DFT results

With PBEsol, we obtain for a neutral C vacancy (site 3 of 5) in TiSi4C5 [R3m] (40-atom cell) (remark: doubtful: the moment doesn't fit the electron count, so bands are partly filled on this k-mesh) a total spin magnetic moment of the cell of 0.626 μ_B and a largest on-site spin moment of 0.161 μ_B. With rVV10, we obtain for a chromium atom occupying a tungsten lattice site in ordered W0.5Mo0.5S2 [P-3m1] (1 in 6) (remark: doubtful) an a of 3.206 Å, a unit-cell edge length c of 24.84 Å, an average bond length at the dopant site (6 nearest neighbors) of 2.360 Å and a per-atom volume change ΔV/V0 of -0.781 %. With PW91, we obtain for a neutral vacancy on the nitrogen sublattice in ordered Ti0.5Zr0.5N [R-3m] (28-atom cell, from the pure elements) (remark: doubtful: it includes the strain energy of another functional's geometry) a defect formation enthalpy ΔHf of 3.3 eV. With PET-OMAD-S (machine-learned potential), we obtain for MgHg4S5 [R3m] a lowest q = 0 optical phonon frequency ν_opt (minus sign if imaginary) of 18.34 cm⁻¹. With PBE, we obtain for W2MoSi6 [Fmmm] a bulk modulus B0 of 214 GPa. Calculations on the orthorhombic palladium monosilicide(001) surface (12.2 Å film) with LDA yield an E_vac − EF of 4.8 eV. With PBEsol, we obtain for an oxygen atom occupying a boron lattice site (site 3 of 3) in ω-tungsten diboride (1 in 32) a substitutional energy of 3.9 eV. Calculations on a sulfur atom occupying a tellurium lattice site in C2As2Te [P-3m1] (1 in 7) with LDA yield a N(E) within ~0.4 eV of EF of 0.253 states/eV per atom. With r2SCAN, we obtain for the MgYGa(10-10) surface [P-62m] (6.2 Å film) a N(E) within ~0.2 eV of EF of 0.998 states/eV per atom. With PBE, we obtain for Cd10Se8TeS [C222] a CBM effective mass of 0.05 m0. With PET-MAD-S 1.6 (machine-learned potential), we obtain for a neutral Hf-on-Ti antisite in Hf2TiN3 [P-3m1] (24-atom cell, from the pure elements) a defect formation enthalpy ΔHf of 0.2 eV. With PBE, we obtain for a carbon atom occupying a nitrogen lattice site in TiN (titanium(III) nitride) (1 in 16) (remark: doubtful) a substitutional energy of 1.5 eV.